According to r2SCAN+rVV10, AgNa [Fm-3m] has a density of 4.15 g/cm^3, a cohesive energy of 1.79 eV atom⁻¹ and a N(E_F) of 0.223 per eV per atom.
At the DFT-r2SCAN level, orthorhombic silicon(IV) sulfide shows a density of 1.92 g/cm^3, an energy relative to competing phases of -440 meV/atom and a cohesive energy of 4.28 eV atom⁻¹. Experiment gives SiS2 (Ibam) a density of 2.04 g/cm³ (orthorhombic) and a cohesive energy of 4.21 eV per atom (heats of formation).
According to DFT-r2SCAN, Ta2HfC [R-3m] has a density of 14.43 g/cm^3, an energy relative to competing phases of 146 meV/atom, a cohesive energy of 7.89 eV atom⁻¹ and a N(E_F) of 0.78 per eV per atom.
According to r2SCAN+rVV10, Ag2CdGeSe4 [Pmn21] has a density of 5.75 g/cm^3, an energy relative to competing phases of 10 meV/atom and a cohesive energy of 3.16 eV atom⁻¹.
According to DFT-r2SCAN, Ga2Ni3GeSi3 [Pmmn] has a density of 6.33 g/cm^3, an energy relative to competing phases of 16 meV/atom, a cohesive energy of 4.51 eV atom⁻¹ and a N(E_F) of 0.22 per eV per atom.
At the r2SCAN+rVV10 level, ZnLi2Se2 [Pmm2] shows a density of 4.02 g/cm^3 and a cohesive energy of 3.22 eV atom⁻¹.
At the DFT-r2SCAN level, Zr2PbO6 [Pbca] shows a density of 7.30 g/cm^3, an energy relative to competing phases of 26 meV/atom and a cohesive energy of 6.26 eV atom⁻¹.
According to DFT-r2SCAN, Th7N8 [Fm-3m] has a density of 10.53 g/cm^3, a cohesive energy of 6.92 eV atom⁻¹ and a N(E_F) of 0.325 per eV per atom.